Simulation summary

bare Ge(100), with buckled dimers (p(2×2)), surface Ge atom (bonded to 3 Ge, and to Al of the adsorbate; 0.3 Å below the adsorbate-free surface's top heavy atom; one of 2 alike) beside the adsorbed product of the step AlCl3 → AlCl2* + Cl*, coverage 0.78 per nm² | HSE06 ΔSCF on r2SCAN+rVV10 geometries (remark: its lab check passed, but had no case like this; a 3p hole stands in for the 3d one; the product may have lower forms) | Ge 3d5/2 binding energy (referenced to the vacuum level of the adsorbate-free surface, calibrated to one measured line) 33.35 eV | Ge 3d5/2 CLS relative to the substrate component -0.47 eV